Simulation summary

## SO3 (space group P212121, orthorhombic)
SCAN results
total magnetic moment per atom: 0.00 μ_B/atom

## InYS2 (space group P63/mmc, hexagonal)
hybrid DFT (HSE06) results
calculated smallest direct gap: 2.41 eV

## ScNiGe3 (space group Cmmm)
DFT (r2SCAN) results
total magnetic moment per atom: 0.00 μ_B/atom

## SnAg6F12 (space group R-3, rhombohedral)
DFT (r2SCAN) results
formation energy: -1.65 eV atom⁻¹

## Rh3LiO6 (space group P2/m, monoclinic)
DFT (r2SCAN) results
volume: 11.3 Å3/atom

## RhZr (space group Cmcm, orthorhombic)
DFT (r2SCAN) results
G-modulus: 31.8 GPa
Young's modulus (Y): 89.7 GPa

## Sr3TeS2 (space group Immm)
the study of doping limits (r2SCAN+rVV10, against HSE06's band edges) results
p-type doping limit relative to the valence band maximum: -0.47 eV
upper limit of the Fermi level under n-type doping, measured down from the CBM: -1.27 eV
higher of the two doping limits, each measured into the gap from its band edge: -0.47 eV

## Ti2ThO6 (space group P-31m, trigonal)
hybrid DFT (HSE06) results
formation energy: -3.47 eV atom⁻¹
measured: Ti2ThO6 (brannerite, C2/m): formation enthalpy = -3095 kJ/mol (drop solution calorimetry)

## LiTa4Os5 (space group C2/m), (510) surface
DFT (r2SCAN) results
specific surface energy: 2.86 J/m²

## Ga5Cd7Zr20N12 (space group P3m1, trigonal)
DFT (r2SCAN) results
formation energy: -1.18 eV atom⁻¹

## TcCd7Ag16Si8Te8Se24 (space group Cm, monoclinic)
r2SCAN+rVV10 results
calculated band gap: 0.62 eV

## CrBa3O5 (space group I4/mcm, tetragonal)
DFT (r2SCAN) results
ρ: 5.81 g cm⁻³
E_compound − E_competing phases: -9 meV atom⁻¹
atomisation energy per atom: 5.43 eV atom⁻¹

## Na2Ni2N (space group P4/mmm)
DFT (r2SCAN) results
remark: the magnetic order is undecided
highest magnetic moment on any atom: 0.53 Bohr magnetons
magnetization: 0.00 T
spin polarization ratio at the Fermi energy (absolute value): 0.00 %
E(lowest non-FM order) − E(FM): -3 meV per magnetic atom

## URb2Br6 (space group P21/c, monoclinic)
HSEsol results
calculated band gap: 3.03 eV

## SnPbKCsBr2Cl4 (space group P-1, triclinic)
r2SCAN+rVV10 results
volume: 33.8 Å3/atom

## HfNb2C3 (space group Immm), (010) surface
DFT (r2SCAN) results
specific surface energy: 1.69 J/m²